{"formula": "AlN(101̄0) with Al-NH₂ and N-H surface groups, one on each top Al and N atom", "case": "reaction N-AlEt2* + N2H4 → N-AlEt(NHNH2)* + C2H6 (co-reactant's ligand exchange; following N-H* + AlEt3 → N-AlEt2* + C2H6; the grafted Al is bonded to one N and one NH2 of the surface), 0.93 nm² surface cell", "xc": "r2SCAN+rVV10", "H-C distance at the transition state (a bond that the reaction forms) [Å]": 1.57, "Al-N distance at the transition state (a bond that the reaction forms) [Å]": 1.96, "N-H distance at the transition state (a bond that the reaction breaks) [Å]": 1.18, "Al-C distance at the transition state (a bond that the reaction breaks) [Å]": 2.34, "lower bound on the transition state's imaginary frequency [cm-1]": 1065}
{"formula": "surface reaction CH₂C(ads) → CH₂(ads) + C(ads) on Ni-terminated δ-Ni₂Si(100) (indexed with b < a < c)", "xc": "optB88-vdW//rev-vdW-DF2", "remark": "not checked against measurements", "reaction energy (each species adsorbed separately) [eV]": 1.16}
{"formula": "Mg-doped rutile TiO₂ with 1 Mg replacing Ti and 1 O vacancy per 8 formula units", "case": "lowest-energy configuration found, (101) film coherently strained to MoO₂, space group P1, ideal rutile axes", "xc": "r2SCAN+rVV10", "remark": "this method missed its lab check; for one orientation of the dopants; the cell is polar, so this may be a frozen ferroelectric's response; r2SCAN+rVV10 missed a lab check of how strain shifts anatase's soft mode; undoped rutile TiO2 comes out much too soft", "soft-mode frequency along a [cm-1]": 76, "soft-mode frequency along b [cm-1]": 86, "soft-mode frequency along c [cm-1]": 76, "soft-mode share of the ionic permittivity along a": 0.28, "soft-mode share of the ionic permittivity along b": 0.16, "soft-mode share of the ionic permittivity along c": 0.14}
{"formula": "antipolar o-HfO₂ (001) film (Pbca, freestanding, 6 cation layers thick)", "case": "Miller indices referred to a 10.0 × 5.2 × 5.0 Å cell, under +1.5% biaxial strain, clean surfaces", "xc": "r2SCAN+rVV10", "remark": "not checked against measurements", "mean bond length in cation layer 1 (counted from the surface, mean of both faces) [Å]": 2.055, "mean bond length in cation layer 2 (counted from the surface, mean of both faces) [Å]": 2.143, "mean bond length in cation layer 3 (counted from the surface, mean of both faces) [Å]": 2.146}
{"formula": "gas-phase dissociation (SiMeCl2)2 → CH3SiCl2SiCl2 + CH3", "case": "parent molecule: 1,1,2,2-tetrachloro-1,2-dimethyldisilane", "xc": "ωB97M-V//ωB97X-D3(BJ)", "remark": "not checked against measurements", "bond dissociation energy at 0 K [eV]": 3.88}
{"formula": "clean (100) surface of TiN", "case": "surface Ti atom (bonded to 5 N, and to Si of the adsorbate; level with the adsorbate-free surface's top heavy atom) beside reacted SiH2Cl2 (split into ClH2Si (on Ti) and Cl (on Ti)), surface concentration Γ = 0.86 nm⁻²", "xc": "r2SCAN on r2SCAN+rVV10 geometries", "remark": "other products may be lower", "Bader charge of Ti (ground state) [e]": 1.80, "Bader charge of Ti (with the core hole, counting its charge) [e]": 1.42}
{"formula": "Mo vacancy near the interface of h-BN on monolayer MoS2", "case": "3.1 Å into the monolayer MoS2 from interface 2, at a site bonded to 6 S, Fermi level at the VBM of monolayer MoS2, against bcc Mo", "xc": "r2SCAN+rVV10", "remark": "one site in one model; the carrier is trapped on other atoms nearby; not converged with the cell's size; not checked against measurements", "formation energy (charge +1) [eV]": 7.48, "formation energy (charge -3) [eV]": 11.83}
{"formula": "dissociative (e,2e) ionization of gas-phase RuH₂(CO)₃ to CO⁺ and neutral RuH₂(CO)₂", "xc": "CCSD(T)//ωB97X-D3(BJ)", "remark": "not checked against measurements", "thermochemical threshold energy at 0 K [eV]": 15.55}
{"formula": "dissociative attachment process e + TaF₄(OH) → F + TaF₃(OH)⁻ in the gas phase", "xc": "r2SCAN-D4//ωB97X-D3(BJ)", "remark": "not checked against measurements", "thermochemical threshold energy at 0 K [eV]": 4.84}
{"formula": "bare Si0.5Ge0.5(100), with buckled dimers (p(2×2))", "case": "Cl atom (bonded to Si of the surface) of reacted HCl (split into Cl (on Si) and H (on Ge)), coverage 0.82 per nm²", "xc": "r2SCAN ΔSCF on r2SCAN+rVV10 geometries", "remark": "one random arrangement of the alloy; other products may be lower", "core-level Cl 2p3/2 binding energy (from the vacuum level of the adsorbate-free surface, calibrated to one measured line) [eV]": 203.89}
{"formula": "dissociation of adsorbed SiF₃CH₃ into SiF₂CH₃* and F* on Si-terminated NiSi₂(111)", "xc": "RPBE//rev-vdW-DF2", "remark": "the reactant is unbound in this method, so this means little", "activation barrier from the adsorbed reactant [eV]": 1.48}
{"formula": "substitutional Cr on the Hf site in freestanding 1T-HfSe₂ monolayer", "xc": "HSE06", "remark": "a shallow level, mostly set by the cell's size; depends on the cell's size; such values missed their lab check", "transition level above valence band (0/-1) [eV]": 0.22, "transition level below conduction band (0/-1) [eV]": 1.14, "transition level relative to the vacuum level (0/-1) [eV]": -5.92}
{"formula": "anatase titanium(IV) oxide", "case": "nickel substituting for titanium", "xc": "G₀W₀@r2SCAN + r2SCAN relaxation energies", "remark": "less sure for a partly filled d or f shell; the host's gap is unsure; not converged with the cell's size; not checked against measurements", "transition level above valence band (0/-1) [eV]": 1.55}
{"formula": "wurtzite-structure GaN containing 12.5 at.% calcium and 12.5 at.% tin relative to total cations", "case": "cell and ions relaxed to zero stress, one Ga₃₆Ca₆Sn₆N₄₈ SQS cell, single ferroelectric domain", "xc": "PBEsol", "remark": "not checked against measurements; the gap is narrow, which makes responses unsure", "elastic constant C11 [GPa]": 265, "elastic constant C12 [GPa]": 116, "elastic constant C13 [GPa]": 95, "elastic constant C33 [GPa]": 266, "elastic constant C44 [GPa]": 70}
{"formula": "amorphous In-Ga-Zn oxide (In:Ga:Zn = 3:1:2)", "case": "In atom (with a share of the trapped electrons; neighbours O at 2.11, 2.17 and 2.30 Å; nearest metal In at 2.82 Å; 3.38 Å from the defect) at interstitial H (charge -1; as a hydroxyl; nearest metals Zn at 2.2 Å, In at 2.5 Å, In at 2.7 Å, Ga at 3.3 Å and Ga at 3.3 Å)", "xc": "LAK ΔSCF on r2SCAN geometries", "remark": "not checked against measurements; a learned potential made the glass; the structure isn't a minimum in HSE06; it may ionize in a larger cell; metals trap two of the electrons, and in HSE06 such forms are almost never as stable as charge +1; includes a lasting rearrangement of the glass; without the cell's charged background, about 0.2 eV higher per unit of positive charge", "core-level In 3d binding-energy shift (relative to its element's mean in the defect-free film) [eV]": 0.00}
{"formula": "amorphous Ga-Zn oxide (Ga:Zn = 1:2)", "case": "O atom (bonded to 2 Ga; 3.84 Å from the defect) at interstitial H (charge +1; as a hydroxyl; nearest metals Zn at 2.5 Å, Zn at 2.7 Å, Zn at 2.8 Å, Ga at 2.8 Å and Ga at 3.1 Å)", "xc": "r2SCAN", "remark": "such values missed their lab check; a learned potential made the glass; includes a lasting rearrangement of the glass; the sign means little, as η is near 1", "quadrupole coupling C_Q of ¹⁷O [MHz]": -4.70, "field-gradient asymmetry η": 0.91}
{"formula": "H2 adsorbed on bare MgO(100)", "case": "coverage 0.71 per nm², intact", "xc": "HSE06-D3//r2SCAN+rVV10", "adsorption energy (negative if bound) [eV]": -0.12}
{"formula": "Ge(100)-(2×1), with one H on each dimer atom", "case": "reaction Ge-H* + SiH3Cl → Ge-Cl* + SiH4, 1.28 nm² cell", "xc": "r2SCAN+rVV10", "Ge-Cl distance at the transition state (a bond that the reaction forms) [Å]": 3.10, "Si-H distance at the transition state (a bond that the reaction forms) [Å]": 1.55, "Ge-H distance at the transition state (a bond that the reaction breaks) [Å]": 1.86, "Si-Cl distance at the transition state (a bond that the reaction breaks) [Å]": 2.99, "lower bound on the transition state's imaginary frequency [cm-1]": 77, "zero-point correction to the transition-state energy (relative to the separated reactants) [eV]": -0.01}
{"formula": "SiCl₂N(CH₃)₂ on Si-terminated tetragonal MoSi₂(112)", "xc": "RPBE//rev-vdW-DF2", "remark": "the same calculation in rev-vdW-DF2 missed its lab check", "formation energy (against CH4(g), NH3(g), SiH4(g), HCl(g) and H2(g)) [eV]": 0.18}
{"formula": "(2×1)-reconstructed Si(100) carrying one H on every dimer atom", "case": "etch step (*Ge)2(*SiH)SiF + HF(g) → (*Ge)(*SiH)SiF2 + *GeH (HF breaking the Si-Ge back bond; Ge in place of two of the site's Si neighbours), 1.18 nm² surface cell", "xc": "r2SCAN+rVV10", "remark": "not checked against measurements", "adsorption energy before reaction (negative if bound) [eV]": -0.37, "reaction energy (from the separated reactants to the product) [eV]": -0.76}
{"formula": "gas-phase reaction BMe(OH)2 → B(OH)2 + Me", "xc": "ωB97M-V//PBE0-D3(BJ)", "remark": "not checked against measurements", "bond dissociation enthalpy at 298 K [kJ/mol]": 447.5, "Gibbs energy of reaction at 298 K and 1 bar [kJ/mol]": 403, "Gibbs energy of reaction at 500 K and 1 bar [kJ/mol]": 371, "Gibbs energy of reaction at 700 K and 1 bar [kJ/mol]": 339}
{"formula": "gas-phase reaction ZnMe(NiPr2) → ZnMe(NHiPr) + propene", "xc": "PBE0-D3(BJ)", "remark": "not checked against measurements", "reaction enthalpy at 298 K [kJ/mol]": 83.3, "reaction entropy at 298 K and 1 bar [J/(mol K)]": 198}
{"formula": "the reaction Al(N(CH3)2)(EtCp)* → Al(N(CH3)2)* + (EtCp)* on Al/Co-terminated CoAl(110)", "xc": "rev-vdW-DF2", "remark": "the program warned about an electronic state", "Al-C distance in the transition state (breaking bond) [Å]": 3.02, "magnitude of the transition state's imaginary frequency (rigid slab) [cm-1]": 100, "net Bader charge on the adsorbate in the transition state [e]": 0.46, "zero-point correction to the forward barrier [eV]": -0.02}
{"formula": "Rh(CH₂CHCH₂)₃* → Rh(CH₂CHCH₂)₂* + CH₂CHCH₂* step on Si-terminated RhSi(011), MnP prototype, with b < a < c", "xc": "optB88-vdW//rev-vdW-DF2", "remark": "the same calculation in rev-vdW-DF2 missed its lab check; no saddle, and the path may rise further", "energy of the proposed path's top above the adsorbed reactant [eV]": 0.26, "energy of the proposed path's top relative to the gas-phase reactant [eV]": -1.16}